DFT results

- isolated Au atom on a single MoTe2 layer, unreacted with the surface: DFT-PBEsol (remark: the same calculation in r2SCAN+rVV10 missed its lab check) binding energy relative to the free atom (positive = bound) 1.49 eV